Calculated properties

| Compound | Space group | System | Functional | Remark | Maximum zone-center phonon frequency (no LO-TO splitting) [cm^-1] |
|---|---|---|---|---|---|
| La$_{3}$Tl$_{2}$Ga intermetallic | P$\bar{3}$m1 | - | PBEsol | without LO-TO splitting | 125 |
| thallium tin magnesium telluride Tl$_{2}$SnMg$_{2}$Te$_{4}$ | C2/m | - | PET-OMat-S (machine-learned potential) | without LO-TO splitting | 269 |
| potassium sodium lithium phosphide KNaLiP | R3m | - | PBEsol | without LO-TO splitting | 339 |
| ScNbO$_{4}$ (scandium orthoniobate) | C2/m | +2.4% (001) biaxial strain | HSE06 | without LO-TO splitting | 878 |
| CdHg$_{4}$Se$_{2}$Te$_{3}$ | R3m | - | r2SCAN | without LO-TO splitting | 167 |
| Hf$_{3}$SeTe$_{2}$ | R32 | - | PBEsol | without LO-TO splitting | 204 |
| barium nickel oxide Ba$_{3}$NiO$_{4}$ | R$\bar{3}$c | ε_[11$\bar{2}$0] = +1.2%, uniaxial | PBEsol | without LO-TO splitting | 599 |
| half-Heusler RhScTe | - | +1.5% (001) biaxial strain | rev-vdW-DF2 | without LO-TO splitting | 218 |